crystal  system  method  Ru IAO atomic charge [e]  intrinsic atomic orbital charge on the hydrogen sulfate ligand [e]  ⟨q_IAO⟩ of the H₂O ligands [e]  q_IAO(most positive H) [e]
[Ru(HSO4)(H2O)5]+ (solvent: water)  octahedral, singlet, ligand bound by 1 sulfuryl O, protonated at sulfuryl O; ligand, in any protonation state: sulfate  ωB97M-V/SMD//B3LYP-D4 with no outer waters  0.93  -0.81  0.18  0.446